DFT results

MgHgCd2S4 [I-42m]
functional: r2SCAN+rVV10
EFG Vzz (S): -4.05 ×10²¹ V/m²
sulfur electric field gradient (EFG) asymmetry parameter: 0.95
S quadrupolar coupling constant CQ (absolute value): 6.80 MHz
highest ν_NQR(S): 3.87 MHz

CaCuIn [Pnma]
functional: r2SCAN
EFG Vzz (Ca): 1.32 ×10²¹ V/m²
calcium electric field gradient (EFG) asymmetry parameter: 0.31
Ca quadrupolar coupling constant CQ (absolute value): 1.30 MHz
highest ν_NQR(Ca): 0.276 MHz
EFG Vzz (Cu): 3.92 ×10²¹ V/m²
copper electric field gradient (EFG) asymmetry parameter: 0.15

NaTi₂Cl₇ [P2₁/m]
functional: r2SCAN+U+rVV10
EFG Vzz (Na): -0.27 ×10²¹ V/m²
sodium electric field gradient (EFG) asymmetry parameter: 0.72
Na quadrupolar coupling constant CQ (absolute value): 0.672 MHz
highest ν_NQR(Na): 0.364 MHz
EFG Vzz (Ti): 5.90 ×10²¹ V/m²
titanium electric field gradient (EFG) asymmetry parameter: 0.04

RbKSiTe2Se [C2/m]
functional: r2SCAN+rVV10
EFG Vzz (Rb): -2.78 ×10²¹ V/m²
rubidium electric field gradient (EFG) asymmetry parameter: 0.52
Rb quadrupolar coupling constant CQ (absolute value): 8.98 MHz
highest ν_NQR(Rb): 4.69 MHz
EFG Vzz (K): 0.77 ×10²¹ V/m²
potassium electric field gradient (EFG) asymmetry parameter: 0.78

K₂PbNi(NO₂)₆ [Fm3̄]
functional: r2SCAN+U
EFG Vzz (K): 0.00 ×10²¹ V/m²
EFG Vzz (Pb): 0.00 ×10²¹ V/m²
EFG Vzz (Ni): 0.00 ×10²¹ V/m²
EFG Vzz (N): -10.1 ×10²¹ V/m²
nitrogen electric field gradient (EFG) asymmetry parameter: 0.30
N quadrupolar coupling constant CQ (absolute value): 4.97 MHz

Sr₃Fe₂O₅ [Immm]
functional: r2SCAN+U
EFG Vzz (Fe): 4.66 ×10²¹ V/m²
iron electric field gradient (EFG) asymmetry parameter: 0.08

C14H20FNOS [P21]
functional: r2SCAN+rVV10
EFG Vzz (O): 14.3 ×10²¹ V/m²
oxygen electric field gradient (EFG) asymmetry parameter: 0.31
O quadrupolar coupling constant CQ (absolute value): 8.88 MHz
highest ν_NQR(O): 2.61 MHz
EFG Vzz (N): -11.7 ×10²¹ V/m²
nitrogen electric field gradient (EFG) asymmetry parameter: 0.07

Tb4ZrAl15 [R-3m]
functional: r2SCAN
EFG Vzz (Zr): 2.49 ×10²¹ V/m²
zirconium electric field gradient (EFG) asymmetry parameter: 0.00
Zr quadrupolar coupling constant CQ (absolute value): 10.6 MHz
highest ν_NQR(Zr): 3.18 MHz

ScIrAl2 [Cmcm]
functional: r2SCAN
EFG Vzz (Sc): -5.69 ×10²¹ V/m²
scandium electric field gradient (EFG) asymmetry parameter: 0.75
Sc quadrupolar coupling constant CQ (absolute value): 30.3 MHz
highest ν_NQR(Sc): 6.10 MHz
EFG Vzz (Al): 2.12 ×10²¹ V/m²
aluminum electric field gradient (EFG) asymmetry parameter: 0.28

MnAlW₂O₈ [P1̄]
functional: r2SCAN+U
EFG Vzz (Mn): 3.71 ×10²¹ V/m²
manganese electric field gradient (EFG) asymmetry parameter: 0.22
Mn quadrupolar coupling constant CQ (absolute value): 29.6 MHz
highest ν_NQR(Mn): 8.80 MHz
EFG Vzz (Al): -2.06 ×10²¹ V/m²
aluminum electric field gradient (EFG) asymmetry parameter: 0.79

Ag₂CdSnSe₂S₂ [Fmm2]
functional: r2SCAN+rVV10
EFG Vzz (Ag): 4.64 ×10²¹ V/m²
silver electric field gradient (EFG) asymmetry parameter: 0.37
EFG Vzz (Cd): 3.83 ×10²¹ V/m²
cadmium electric field gradient (EFG) asymmetry parameter: 0.62
EFG Vzz (Sn): -1.10 ×10²¹ V/m²
tin electric field gradient (EFG) asymmetry parameter: 0.06

HfNbPd [P4/nmm]
functional: r2SCAN
EFG Vzz (Hf): -3.23 ×10²¹ V/m²
hafnium electric field gradient (EFG) asymmetry parameter: 0.00
Hf quadrupolar coupling constant CQ (absolute value): 263 MHz
highest ν_NQR(Hf): 56.4 MHz
EFG Vzz (Nb): 5.86 ×10²¹ V/m²
niobium electric field gradient (EFG) asymmetry parameter: 0.00